## rhombohedral TaBa<sub>3</sub>NaO<sub>6</sub> (space group R-3c, rhombohedral)
r2SCAN results
principal component of the electric field gradient at the oxygen site: -0.55 ×10²¹ V/m²
oxygen electric field gradient (EFG) asymmetry parameter: 0.75
abs(C<sub>Q</sub>) for O: 0.339 MHz
highest zero-field quadrupole resonance frequency of the O nuclei: 0.094 MHz

## hexagonal Ga<sub>3</sub>IrTi<sub>2</sub> (space group P6<sub>3</sub>/mmc, hexagonal)
r2SCAN results
principal component of the electric field gradient at the titanium site: -3.67 ×10²¹ V/m²
titanium electric field gradient (EFG) asymmetry parameter: 0.04
abs(C<sub>Q</sub>) for Ti: 21.9 MHz
highest zero-field quadrupole resonance frequency of the Ti nuclei: 4.70 MHz

## Sc2ZrNi4Ge2Si2 (space group Immm)
r2SCAN results
principal component of the electric field gradient at the germanium site: -4.83 ×10²¹ V/m²
germanium electric field gradient (EFG) asymmetry parameter: 0.09
abs(C<sub>Q</sub>) for Ge: 22.9 MHz
highest zero-field quadrupole resonance frequency of the Ge nuclei: 3.82 MHz
principal component of the electric field gradient at the silicon site: 2.72 ×10²¹ V/m²
silicon electric field gradient (EFG) asymmetry parameter: 0.41

## tetragonal ScBa<sub>2</sub>O<sub>3</sub>F (space group I4mm, tetragonal)
r2SCAN results
principal component of the electric field gradient at the scandium site: 4.54 ×10²¹ V/m²
scandium electric field gradient (EFG) asymmetry parameter: 0.00
abs(C<sub>Q</sub>) for Sc: 24.1 MHz
highest zero-field quadrupole resonance frequency of the Sc nuclei: 5.17 MHz
principal component of the electric field gradient at the fluorine site: 0.24 ×10²¹ V/m²
fluorine electric field gradient (EFG) asymmetry parameter: 0.00

## orthorhombic AlRhBa (space group Pnma, orthorhombic)
r2SCAN results
principal component of the electric field gradient at the barium site: 3.13 ×10²¹ V/m²
barium electric field gradient (EFG) asymmetry parameter: 0.58
abs(C<sub>Q</sub>) for Ba: 17.8 MHz
highest zero-field quadrupole resonance frequency of the Ba nuclei: 9.42 MHz
principal component of the electric field gradient at the rhodium site: 2.92 ×10²¹ V/m²
rhodium electric field gradient (EFG) asymmetry parameter: 0.74

## SnGe2Se2S (space group Cmc21)
r2SCAN+rVV10 results
principal component of the electric field gradient at the selenium site: -15.0 ×10²¹ V/m²
selenium electric field gradient (EFG) asymmetry parameter: 0.28
principal component of the electric field gradient at the sulfur site: -9.37 ×10²¹ V/m²
sulfur electric field gradient (EFG) asymmetry parameter: 0.66
abs(C<sub>Q</sub>) for S: 15.7 MHz
highest zero-field quadrupole resonance frequency of the S nuclei: 8.42 MHz

## Ca2H3Cl (space group P-3m1)
r2SCAN results
principal component of the electric field gradient at the calcium site: 2.17 ×10²¹ V/m²
calcium electric field gradient (EFG) asymmetry parameter: 0.00
abs(C<sub>Q</sub>) for Ca: 2.14 MHz
highest zero-field quadrupole resonance frequency of the Ca nuclei: 0.459 MHz
principal component of the electric field gradient at the chlorine site: 0.96 ×10²¹ V/m²
chlorine electric field gradient (EFG) asymmetry parameter: 0.00

## Na2Pb(CO3)2 (space group R-3)
r2SCAN results
principal component of the electric field gradient at the sodium site: -0.178 ×10²¹ V/m²
sodium electric field gradient (EFG) asymmetry parameter: 0.00
abs(C<sub>Q</sub>) for Na: 0.447 MHz
highest zero-field quadrupole resonance frequency of the Na nuclei: 0.223 MHz
principal component of the electric field gradient at the lead site: -13.1 ×10²¹ V/m²
lead electric field gradient (EFG) asymmetry parameter: 0.00

## monoclinic Bi<sub>2</sub>Sn<sub>2</sub>Au<sub>2</sub>Pt (space group C2/m, monoclinic)
r2SCAN results
principal component of the electric field gradient at the tin site: 18.4 ×10²¹ V/m²
tin electric field gradient (EFG) asymmetry parameter: 0.65
principal component of the electric field gradient at the bismuth site: -39.0 ×10²¹ V/m²
bismuth electric field gradient (EFG) asymmetry parameter: 0.40
abs(C<sub>Q</sub>) for Bi: 398 MHz
highest zero-field quadrupole resonance frequency of the Bi nuclei: 65.5 MHz

## Mg4TiRh5 (space group P4/mmm)
r2SCAN results
principal component of the electric field gradient at the titanium site: 0.86 ×10²¹ V/m²
titanium electric field gradient (EFG) asymmetry parameter: 0.00
abs(C<sub>Q</sub>) for Ti: 5.12 MHz
highest zero-field quadrupole resonance frequency of the Ti nuclei: 1.10 MHz

## tetragonal PbAu<sub>3</sub>Pd<sub>4</sub> (space group I4/mmm, tetragonal)
r2SCAN results
principal component of the electric field gradient at the palladium site: -4.39 ×10²¹ V/m²
palladium electric field gradient (EFG) asymmetry parameter: 0.09
abs(C<sub>Q</sub>) for Pd: 70.0 MHz
highest zero-field quadrupole resonance frequency of the Pd nuclei: 21.0 MHz
principal component of the electric field gradient at the lead site: -16.2 ×10²¹ V/m²
lead electric field gradient (EFG) asymmetry parameter: 0.00

## monoclinic Th<sub>2</sub>MnSe<sub>5</sub> (space group C2/c, monoclinic)
r2SCAN+rVV10 results
principal component of the electric field gradient at the manganese site: 2.10 ×10²¹ V/m²
manganese electric field gradient (EFG) asymmetry parameter: 0.36
abs(C<sub>Q</sub>) for Mn: 16.8 MHz
highest zero-field quadrupole resonance frequency of the Mn nuclei: 4.91 MHz
principal component of the electric field gradient at the thorium site: -15.7 ×10²¹ V/m²
thorium electric field gradient (EFG) asymmetry parameter: 0.62

## tetragonal Rh<sub>4</sub>HfMg<sub>3</sub> (space group P4/mmm, tetragonal)
r2SCAN results
principal component of the electric field gradient at the hafnium site: 0.58 ×10²¹ V/m²
hafnium electric field gradient (EFG) asymmetry parameter: 0.00
abs(C<sub>Q</sub>) for Hf: 47.5 MHz
highest zero-field quadrupole resonance frequency of the Hf nuclei: 10.2 MHz
principal component of the electric field gradient at the rhodium site: -3.29 ×10²¹ V/m²
rhodium electric field gradient (EFG) asymmetry parameter: 0.84

## orthorhombic PdZnP<sub>2</sub>O<sub>7</sub> (space group Imma, orthorhombic)
r2SCAN results
principal component of the electric field gradient at the zinc site: -9.69 ×10²¹ V/m²
zinc electric field gradient (EFG) asymmetry parameter: 0.07
abs(C<sub>Q</sub>) for Zn: 28.6 MHz
highest zero-field quadrupole resonance frequency of the Zn nuclei: 8.56 MHz
principal component of the electric field gradient at the phosphorus site: 4.63 ×10²¹ V/m²
phosphorus electric field gradient (EFG) asymmetry parameter: 0.42

## tetragonal Mn<sub>2</sub>Ca<sub>3</sub>O<sub>7</sub> (space group I4/mmm, tetragonal)
r2SCAN+U results
principal component of the electric field gradient at the manganese site: -1.36 ×10²¹ V/m²
manganese electric field gradient (EFG) asymmetry parameter: 0.01
abs(C<sub>Q</sub>) for Mn: 10.9 MHz
highest zero-field quadrupole resonance frequency of the Mn nuclei: 3.26 MHz

## tetragonal Cd<sub>2</sub>SrGe<sub>2</sub> (space group I4/mmm, tetragonal)
r2SCAN results
principal component of the electric field gradient at the germanium site: 7.35 ×10²¹ V/m²
germanium electric field gradient (EFG) asymmetry parameter: 0.00
abs(C<sub>Q</sub>) for Ge: 34.8 MHz
highest zero-field quadrupole resonance frequency of the Ge nuclei: 5.80 MHz

## LaBiS3 (space group P21/m)
r2SCAN+rVV10 results
principal component of the electric field gradient at the lanthanum site: 7.62 ×10²¹ V/m²
lanthanum electric field gradient (EFG) asymmetry parameter: 1
abs(C<sub>Q</sub>) for La: 37.9 MHz
highest zero-field quadrupole resonance frequency of the La nuclei: 7.26 MHz
principal component of the electric field gradient at the bismuth site: -12.7 ×10²¹ V/m²
bismuth electric field gradient (EFG) asymmetry parameter: 0.13

## tetragonal NiLaCa<sub>2</sub>Ba (space group P4/mmm, tetragonal)
r2SCAN results
principal component of the electric field gradient at the barium site: 1.71 ×10²¹ V/m²
barium electric field gradient (EFG) asymmetry parameter: 0.00
abs(C<sub>Q</sub>) for Ba: 9.75 MHz
highest zero-field quadrupole resonance frequency of the Ba nuclei: 4.87 MHz
principal component of the electric field gradient at the calcium site: -4.69 ×10²¹ V/m²
calcium electric field gradient (EFG) asymmetry parameter: 0.16

## Zr2Mn3Fe (space group Ama2)
r2SCAN results
principal component of the electric field gradient at the zirconium site: 2.21 ×10²¹ V/m²
zirconium electric field gradient (EFG) asymmetry parameter: 0.64
abs(C<sub>Q</sub>) for Zr: 9.40 MHz
highest zero-field quadrupole resonance frequency of the Zr nuclei: 2.64 MHz
principal component of the electric field gradient at the iron site: -2.67 ×10²¹ V/m²
iron electric field gradient (EFG) asymmetry parameter: 0.22

## GdPt2 (space group Fd-3m)
r2SCAN results
principal component of the electric field gradient at the gadolinium site: 0.00 ×10²¹ V/m²

## orthorhombic AlLi<sub>2</sub>Na<sub>3</sub>Si<sub>2</sub>O<sub>8</sub> (space group Cmce, orthorhombic)
r2SCAN results
principal component of the electric field gradient at the lithium site: 0.095 ×10²¹ V/m²
lithium electric field gradient (EFG) asymmetry parameter: 0.99
abs(C<sub>Q</sub>) for Li: 0.092 MHz
highest zero-field quadrupole resonance frequency of the Li nuclei: 0.053 MHz
principal component of the electric field gradient at the aluminum site: 0.76 ×10²¹ V/m²
aluminum electric field gradient (EFG) asymmetry parameter: 0.11

## FeCo3Ga2 (space group P-3m1)
r2SCAN results
principal component of the electric field gradient at the iron site: -0.14 ×10²¹ V/m²
iron electric field gradient (EFG) asymmetry parameter: 0.00

## orthorhombic RuI<sub>2</sub>Br (space group Amm2, orthorhombic)
r2SCAN+rVV10 results
principal component of the electric field gradient at the ruthenium site: 14.6 ×10²¹ V/m²
ruthenium electric field gradient (EFG) asymmetry parameter: 0.09
abs(C<sub>Q</sub>) for Ru: 163 MHz
highest zero-field quadrupole resonance frequency of the Ru nuclei: 48.7 MHz
principal component of the electric field gradient at the bromine site: -43.7 ×10²¹ V/m²
bromine electric field gradient (EFG) asymmetry parameter: 0.13

## monoclinic VFeCa<sub>2</sub>O<sub>6</sub> (space group P2<sub>1</sub>/c, monoclinic)
r2SCAN+U results
principal component of the electric field gradient at the vanadium site: -0.53 ×10²¹ V/m²
vanadium electric field gradient (EFG) asymmetry parameter: 0.90
abs(C<sub>Q</sub>) for V: 0.664 MHz
highest zero-field quadrupole resonance frequency of the V nuclei: 0.130 MHz

## orthorhombic C<sub>4</sub>H<sub>14</sub>F<sub>5</sub>N<sub>2</sub>Sc (space group Ibam, orthorhombic)
r2SCAN+rVV10 results
principal component of the electric field gradient at the nitrogen site: 2.66 ×10²¹ V/m²
nitrogen electric field gradient (EFG) asymmetry parameter: 0.64
abs(C<sub>Q</sub>) for N: 1.31 MHz
highest zero-field quadrupole resonance frequency of the N nuclei: 1.19 MHz
principal component of the electric field gradient at the scandium site: 3.35 ×10²¹ V/m²
scandium electric field gradient (EFG) asymmetry parameter: 0.03

## orthorhombic W<sub>3</sub>Ta (space group Immm, orthorhombic)
r2SCAN results
principal component of the electric field gradient at the tantalum site: -1.63 ×10²¹ V/m²
tantalum electric field gradient (EFG) asymmetry parameter: 0.07
abs(C<sub>Q</sub>) for Ta: 125 MHz
highest zero-field quadrupole resonance frequency of the Ta nuclei: 26.8 MHz

## tetragonal Zn<sub>2</sub>Co<sub>5</sub>Mn (space group I4/mmm, tetragonal)
r2SCAN results
principal component of the electric field gradient at the manganese site: -0.09 ×10²¹ V/m²
manganese electric field gradient (EFG) asymmetry parameter: 0.00
abs(C<sub>Q</sub>) for Mn: 0.751 MHz
highest zero-field quadrupole resonance frequency of the Mn nuclei: 0.225 MHz
principal component of the electric field gradient at the zinc site: -0.61 ×10²¹ V/m²
zinc electric field gradient (EFG) asymmetry parameter: 0.00

## Mn2FeSi (space group Pmmm)
r2SCAN results
principal component of the electric field gradient at the iron site: -4.26 ×10²¹ V/m²
iron electric field gradient (EFG) asymmetry parameter: 0.12
principal component of the electric field gradient at the silicon site: 0.74 ×10²¹ V/m²
silicon electric field gradient (EFG) asymmetry parameter: 0.81

## orthorhombic MnCr<sub>6</sub>V<sub>5</sub> (space group Cmmm, orthorhombic)
r2SCAN results
principal component of the electric field gradient at the manganese site: -0.25 ×10²¹ V/m²
manganese electric field gradient (EFG) asymmetry parameter: 0.20
abs(C<sub>Q</sub>) for Mn: 2.00 MHz
highest zero-field quadrupole resonance frequency of the Mn nuclei: 0.594 MHz

## Sr2RhPdAl6 (space group R-3m)
r2SCAN results
principal component of the electric field gradient at the palladium site: 3.85 ×10²¹ V/m²
palladium electric field gradient (EFG) asymmetry parameter: 0.00
abs(C<sub>Q</sub>) for Pd: 61.5 MHz
highest zero-field quadrupole resonance frequency of the Pd nuclei: 18.4 MHz
principal component of the electric field gradient at the aluminum site: -3.67 ×10²¹ V/m²
aluminum electric field gradient (EFG) asymmetry parameter: 0.30

## monoclinic Nb<sub>2</sub>Cs<sub>3</sub>AsSe<sub>11</sub> (space group Cc, monoclinic)
r2SCAN+rVV10 results
principal component of the electric field gradient at the arsenic site: -17.4 ×10²¹ V/m²
arsenic electric field gradient (EFG) asymmetry parameter: 0.58
abs(C<sub>Q</sub>) for As: 131 MHz
highest zero-field quadrupole resonance frequency of the As nuclei: 69.0 MHz

## orthorhombic AlGaMn<sub>2</sub> (space group Pmmm, orthorhombic)
r2SCAN results
principal component of the electric field gradient at the manganese site: 5.05 ×10²¹ V/m²
manganese electric field gradient (EFG) asymmetry parameter: 0.05
abs(C<sub>Q</sub>) for Mn: 40.3 MHz
highest zero-field quadrupole resonance frequency of the Mn nuclei: 12.1 MHz
principal component of the electric field gradient at the gallium site: 3.20 ×10²¹ V/m²
gallium electric field gradient (EFG) asymmetry parameter: 1